Simulation summary

Calculations on the coincidence interface of NiAl(110) with bcc Ta(110) (2:3 coincidence cell, rotation angle 0°, Ta strained by 0.1% and 0.1%) with r²SCAN (remark: an idealized interface) yield a shortest Al-Ta distance across the interface of 2.77 Å and a shortest Ni-Ta distance across the interface of 2.67 Å.